Within r2SCAN+rVV10, the reaction Si-OH + H2S → Si-SH + H2O of one molecule with one Si-OH bond in amorphous SiO2 with one OH group per six Si atoms (Si36O75H6 model) (at one 1.61 Å bond picked as typical, with the attacked Si bonded to 4 O, and the leaving O to 1 H and 1 Si at an angle of 120° to the bond, with the molecule beside it, before it reacts) (remark: the glass is a bond-switching model) is found to have a distance between the attacked Si and the leaving O of 1.60 Å, a Si–S distance (attacked atom to the molecule's S) of 4.06 Å, an interatomic distance between the reacting molecule's S and the migrating H of 1.34 Å and an O(leaving)–H(transferred) distance of 3.21 Å.
Within r2SCAN+rVV10, the reaction Si-O + H2S → Si-SH + H-O of one molecule with one Si-O bond in amorphous organosilicate dielectric (SiCOH) with a CH2 bridge fraction of 0.25 (model composition Si32C16O48H32) (at the transition state for one 1.63 Å bond selected for low TS energy, attacked Si coordinated to 3 O and 1 C, leaving O to 2 Si at 138° to that bond) (remark: the glass is a bond-switching model) is found to have a distance between the attacked Si and the leaving O of 2.34 Å, a Si–S distance (attacked atom to the molecule's S) of 2.25 Å, an interatomic distance between the reacting molecule's S and the migrating H of 2.03 Å and an O(leaving)–H(transferred) distance of 0.98 Å.
The reaction Si-O + HF → Si-F + H-O of one molecule with one Si-O bond in amorphous-phase Y2Si2O7 (one 1.57 Å Si–O bond chosen for a low transition state, attacked Si bonded to 4 O, leaving O bonded to 1 Si and 2 Y at 125° and 140° to the bond, in the product) was studied in r2SCAN+rVV10 (remark: a learned potential made the glass; other bonds change too; the attacked bond doesn't fully break), where its distance between the attacked Si and the leaving O equals 1.63 Å, its Si–F distance (attacked atom to the molecule's F) equals 1.80 Å, its interatomic distance between the reacting molecule's F and the migrating H equals 2.02 Å and its O(leaving)–H(transferred) distance equals 1.04 Å.
Within r2SCAN+rVV10, the reaction Si-O + H2 → Si-H + H-O of one molecule with one Si-O bond in amorphous-phase Al2SiO5 (product structure from scission of a representative 1.61 Å bond in a 144° Si–O–Si bridge, target Si originally bound to 4 O, departing O to 2 Si) (remark: a learned potential made the glass) is found to have a distance between the attacked Si and the leaving O of 2.77 Å, a distance of the molecule's attacking hydrogen atom from the attacked silicon atom of 1.46 Å, a r(attacking H···transferred H) of 2.24 Å and an O(leaving)–H(transferred) distance of 0.98 Å.
Within r2SCAN+rVV10, the reaction Si-O + HBr → Si-Br + H-O of one molecule with one Si-O bond in a-SiOCN containing 11 at.% H (Si40O40N18C10H14 cell) (pre-reaction complex at one representative 1.64 Å Si–O bond, attacked Si coordinated by 2 O and 2 C, leaving O by 2 Si, Si–O–Si angle 120°) (remark: the glass is a bond-switching model) is found to have a distance between the attacked Si and the leaving O of 1.64 Å, a Si–Br distance (attacked atom to the molecule's Br) of 3.63 Å, an interatomic distance between the reacting molecule's Br and the migrating H of 1.42 Å and an O(leaving)–H(transferred) distance of 2.41 Å.
The reaction Si-O + HCl → Si-Cl + H-O of one molecule with one Si-O bond in amorphous SiO_x network with stoichiometry x = 1.75 (represented by Si40O70) (at one 1.64 Å bond picked for a low product, with the attacked Si bonded to 3 O and 1 Si, and the leaving O to 2 Si at an angle of 139° to the bond, with the molecule beside it, before it reacts) was studied in r2SCAN+rVV10 (remark: the glass is a bond-switching model), where its distance between the attacked Si and the leaving O equals 1.65 Å, its Si–Cl distance (attacked atom to the molecule's Cl) equals 3.16 Å, its interatomic distance between the reacting molecule's Cl and the migrating H equals 1.28 Å and its O(leaving)–H(transferred) distance equals 2.31 Å.
Within r2SCAN+rVV10, the reaction Si-O + HBr → Si-Br + H-O of one molecule with one Si-O bond in Si30C10O55H30 supercell representing OSG (SiCOH) with 1 terminal methyl per 3 Si (at one 1.63 Å bond picked for a low product, with the attacked Si bonded to 3 O and 1 C, and the leaving O to 2 Si at an angle of 151° to the bond, at the transition state) (remark: the glass is a bond-switching model) is found to have a distance between the attacked Si and the leaving O of 1.99 Å, a Si–Br distance (attacked atom to the molecule's Br) of 2.64 Å, an interatomic distance between the reacting molecule's Br and the migrating H of 2.00 Å and an O(leaving)–H(transferred) distance of 1.01 Å.
Within r2SCAN+rVV10, the reaction Si-O + HBr → Si-Br + H-O of one molecule with one Si-O bond in amorphous-phase Hf2Si2O5N2 (at one 1.6 Å bond picked for a low transition state and for a low product, with the attacked Si bonded to 3 O and 1 N, and the leaving O to 1 Si and 1 Hf at an angle of 137° to the bond, in the product) (remark: a learned potential made the glass; other bonds change too; the attacked bond doesn't fully break) is found to have a distance between the attacked Si and the leaving O of 1.82 Å, a Si–Br distance (attacked atom to the molecule's Br) of 2.29 Å, an interatomic distance between the reacting molecule's Br and the migrating H of 3.68 Å and an O(leaving)–H(transferred) distance of 0.98 Å.